With r2SCAN+U, we obtain for Ba3Ta2VO9 (space group P-3m1) a largest phonon frequency in the Brillouin zone of 796 cm⁻¹, a maximum longitudinal phonon frequency at the Gamma point of 796 cm⁻¹, a phonon band center of 310 cm⁻¹, a first-moment Debye temperature of 595 K, a width of the widest forbidden frequency range between phonon bands of 51 cm⁻¹ and a zero-point energy of 57.7 meV/atom.
With r2SCAN+U, we obtain for inverse weberite MnVF5·2H2O a largest phonon frequency in the Brillouin zone of 3690 cm⁻¹, a maximum longitudinal phonon frequency at the Gamma point of 3690 cm⁻¹, a phonon band center of 723 cm⁻¹, a first-moment Debye temperature of 1386 K, a width of the widest forbidden frequency range between phonon bands of 1892 cm⁻¹ and a zero-point energy of 134.4 meV/atom.
Calculations on BaLaCuS3 (space group Pnma) with r²SCAN yield a largest phonon frequency in the Brillouin zone of 297 cm⁻¹, a maximum longitudinal phonon frequency at the Gamma point of 294 cm⁻¹, a phonon band center of 160 cm⁻¹, a first-moment Debye temperature of 307 K, a width of the widest forbidden frequency range between phonon bands of 26 cm⁻¹ and a zero-point energy of 29.8 meV/atom.
Calculations on Sn4P3 (space group R-3m) with r²SCAN yield a largest phonon frequency in the Brillouin zone of 255 cm⁻¹, a phonon band center of 146 cm⁻¹, a first-moment Debye temperature of 280 K, a width of the widest forbidden frequency range between phonon bands of 16 cm⁻¹, a zero-point energy of 27.2 meV/atom and a specific isochoric heat capacity cv at T = 298 K of 0.293 J/g·K.
With r2SCAN+rVV10, we obtain for BiN2F5 (space group Immm) a largest phonon frequency in the Brillouin zone of 2414 cm⁻¹, a phonon band center of 311 cm⁻¹, a first-moment Debye temperature of 597 K, a width of the widest forbidden frequency range between phonon bands of 1784 cm⁻¹, a zero-point energy of 57.9 meV/atom and a specific isochoric heat capacity cv at T = 298 K of 0.504 J/g·K.
Calculations on CrSnF4 (space group C2/c) with r2SCAN+U yield a largest phonon frequency in the Brillouin zone of 542 cm⁻¹, a maximum longitudinal phonon frequency at the Gamma point of 542 cm⁻¹, a phonon band center of 234 cm⁻¹, a first-moment Debye temperature of 449 K, a width of the widest forbidden frequency range between phonon bands of 0 cm⁻¹ and a zero-point energy of 43.5 meV/atom.
With r2SCAN+U, we obtain for Mn2FeO5 (space group Cmcm) (remark: has imaginary modes; may be too low, without LO-TO splitting) a largest phonon frequency in the Brillouin zone of 767 cm⁻¹.
With r²SCAN, we obtain for SrBiCuS3 (space group P21/m) a largest phonon frequency in the Brillouin zone of 289 cm⁻¹, a maximum longitudinal phonon frequency at the Gamma point of 286 cm⁻¹, a phonon band center of 148 cm⁻¹, a first-moment Debye temperature of 285 K, a width of the widest forbidden frequency range between phonon bands of 0 cm⁻¹ and a zero-point energy of 27.6 meV/atom.